Computed values

Q: What does r²SCAN give for Ti₄TaAl₅ (P4/mmm)?
A: The enthalpy of formation is -0.42 eV/atom.

Task: estimate the LAK result for PtPdGe₂ (Pmn2₁) (remark: doubtful: it includes the strain energy of another functional's geometry).
Answer: enthalpy of formation -0.37 eV/atom

Task: estimate the LDA result for Pb2Sn2SeTe3 (C2/m) (remark: doubtful: it includes the strain energy of another functional's geometry).
Answer: enthalpy of formation -0.34 eV/atom

Q: What does SG4 give for B₁₀N₈AsP (C222)?
A: The enthalpy of formation is -0.71 eV/atom.

Q: What does MACE-MPA-0 (machine-learned potential) give for Ba₄Cu₈TeSe₇ (Pm)?
A: The enthalpy of formation is -0.86 eV/atom.

Q: What does PBEsol give for Cu₅NiSb₂ (I4/mmm)?
A: The enthalpy of formation is 0.03 eV/atom.

Q: What does HSE06 give for Hf₄NbMoC₂N₄ (P1)?
A: The enthalpy of formation is -1.15 eV/atom.

Q: What does r²SCAN give for Hf₄RuRh₃ (I4/mmm)?
A: The enthalpy of formation is -0.86 eV/atom.